DFT results

Calculations on a neutral C interstitial in Cu2Ni3Ge2 (R-3m) (28-atom cell) with DFT-LDA yield an electronic density of states near the Fermi level (within about 0.4 eV) of 0.438 states/eV per atom. Calculations on a neutral Ge vacancy in Ru4Zn2GaGe (P4/mmm) (32-atom cell) with GGA-PBEsol yield an electronic density of states near the Fermi level (within about 0.4 eV) of 1.125 states/eV per atom. With r²SCAN, we obtain for a neutral vanadium self-interstitial in VW4O12 (I4/mmm, No. 139) (34-atom simulation cell) an electronic density of states near the Fermi level (within about 0.4 eV) of 0.313 states/eV per atom, a spin polarisation near the Fermi level of 27.98 %, a total spin moment per cell of 8.289 μB and a largest local magnetic moment (spin contribution) of 2.360 μB. Calculations on a neutral missing vanadium atom in VSnS3Te (P3m1, No. 156) (24-atom simulation cell) with DFT-LDA yield an electronic density of states near the Fermi level (within about 0.4 eV) of 0.517 states/eV per atom, a total spin moment per cell of 0.000 μB and a largest local magnetic moment (spin contribution) of 0.000 μB. With DFT-LDA, we obtain for a substitutional Mn impurity at the Mg site (next to 3 Al, 3 Ir, 4 Mg and 1 Pt) in Mg4IrPtAl2 (P-6m2, No. 187) (1-in-16 replacement) an electronic density of states near the Fermi level (within about 0.4 eV) of 0.433 states/eV per atom, a spin polarisation near the Fermi level of -0.90 %, a total spin moment per cell of 3.024 μB and a largest local magnetic moment (spin contribution) of 3.263 μB. With optB88-vdW, we obtain for neutral Ru on the Sr site in SrRu2IrGa4 (R-3m, No. 166) (32-atom simulation cell) an electronic density of states near the Fermi level (within about 0.4 eV) of 0.643 states/eV per atom. Calculations on Nb2Cr3Si (P6_3/mmc, No. 194) with SCAN+rVV10 yield an electronic density of states near the Fermi level (within about 0.4 eV) of 0.527 states/eV per atom. With GGA-PBEsol, we obtain for a substitutional F impurity at the O site in Cu6ZnO8 (I4/mmm, No. 139) (1-in-16 replacement) an electronic density of states near the Fermi level (within about 0.4 eV) of 0.479 states/eV per atom. Calculations on neutral interstitial N in Ti2NbZn (I4/mmm, No. 139) (36-atom simulation cell) with WC yield an electronic density of states near the Fermi level (within about 0.4 eV) of 0.990 states/eV per atom. With PBEsol+D3, we obtain for C substituting for O (site 1 of 3) in Sr2Cu3O5 (Cmmm) (20% C) an electronic density of states near the Fermi level (within about 0.4 eV) of 0.304 states/eV per atom. Calculations on a neutral missing Sn atom (site 3 of 4) in SrY2Sn9 (P4/mmm, No. 123) (24-atom simulation cell) with GGA-PBEsol yield an electronic density of states near the Fermi level (within about 0.4 eV) of 0.496 states/eV per atom. With optB88-vdW, we obtain for a neutral Zr vacancy (next to 3 C) in Zr3AlCN (P-3m1) (36-atom cell) an electronic density of states near the Fermi level (within about 0.4 eV) of 0.449 states/eV per atom. With r²SCAN, we obtain for neutral Pd on the In site (14-fold site) in CaPd6In6 (C2/m, No. 12) (26-atom simulation cell) an electronic density of states near the Fermi level (within about 0.4 eV) of 0.440 states/eV per atom. Calculations on Ti4O5 (I4/m, No. 87) with r²SCAN+D3(BJ) yield an electronic density of states near the Fermi level (within about 0.4 eV) of 0.493 states/eV per atom. With GGA-PBEsol, we obtain for HfRh4NiZn2 (P4/mmm, No. 123) an electronic density of states near the Fermi level (within about 0.4 eV) of 0.722 states/eV per atom, a spin polarisation near the Fermi level of -26.88 % and a largest local magnetic moment (spin contribution) of 0.875 μB. Calculations on a substitutional Cu impurity at the Mn site (next to 12 Ni) in Mn2FeCo2Ni7 (P4mm, No. 99) (1-in-8 replacement) with vdW-DF2 yield an electronic density of states near the Fermi level (within about 0.4 eV) of 1.186 states/eV per atom, a spin polarisation near the Fermi level of 7.67 %, a total spin moment per cell of 51.96 μB and a largest local magnetic moment (spin contribution) of 2.963 μB.